According to r2SCAN+rVV10, SiH4 adsorbate on a fluorinated wz-ZnO(0001) slab with 5.6 bridging F per nm² (molecular adsorption, coverage 0.92 nm⁻²) (remark: the slab has an unscreened polarization field; a bond of the surface opens) has a d_min(H_ads-Zn_surf) of 1.78 Å, a d_min(Si_ads-F_surf) of 1.71 Å and a largest change in Si–H bond distance upon adsorption of 0.118 Å.